Computed values

Cu2Al3 (P-3m1)
functional: DFT-r2SCAN
remark: not checked against measurements
bulk ballistic conductance per area at 300 K (along [0001]): 0.532 ×10¹⁵ S/m²

ScAl (Pm-3m)
functional: PBEsol on rescaled r²SCAN geometries
remark: not checked against measurements
bulk ballistic conductance per area at 300 K (along [100]): 0.372 ×10¹⁵ S/m²

AuAl2 (Fm-3m)
functional: DFT-r2SCAN
remark: not checked against measurements
bulk ballistic conductance per area at 300 K (along [1-21]): 0.740 ×10¹⁵ S/m²